Calculated properties

Q: What does r²SCAN give for Co1 Rh1 Ru2 [P2/m]?
A: The volume per atom is 12.8 Å^3/atom.